First-principles data

* scission of Si3H8* into SiH3SiH2* and SiH3* on Si-terminated WSi2 (112) in its tetragonal form, precovered with 4.8 CH3 per nm², slab cell with a surface area of 1.24 nm²: harmonic transition-state theory on rev-vdW-DF2 (remark: this method missed its lab check on clean surfaces' barriers; the layer rearranges into a higher form than its reference, and a lower one may exist; the barrier may be too high, as the path starts above the reactants' lowest state; DFT didn't follow the whole path) log10 of the backward rate constant in site⁻¹ s⁻¹ at 300 °C and unit coverages 3.4
* SiI3CH2CHCH2* → CH2CHCH2* + SiI3* step on the Ni/Si-terminated NiSi(010) slab (bulk axes ordered b < a < c): harmonic transition-state theory on RPBE//rev-vdW-DF2 (remark: an adsorbate has partly split; only an estimate, as no saddle converged) log10 of the backward rate constant in site⁻¹ s⁻¹ at 300 °C and unit coverages 1.7
* PF2(a) → PF(a) + F(a) on the Al-terminated (100) face of NiAl: harmonic transition-state theory on r2SCAN+rVV10//rev-vdW-DF2 (remark: the same calculation in rev-vdW-DF2 missed its lab check on barriers; further bonds break past the saddle) log10 of the backward rate constant in site⁻¹ s⁻¹ at 300 °C and unit coverages 1.0
* elementary step Mo(CO)4* → Mo(CO)3* + CO* over Mo/Si-terminated MoSi2(110) (tetragonal phase): harmonic transition-state theory on r2SCAN+rVV10//rev-vdW-DF2 (remark: the same calculation in rev-vdW-DF2 missed its lab check on barriers) log10 of the backward rate constant in site⁻¹ s⁻¹ at 300 °C and unit coverages 10.2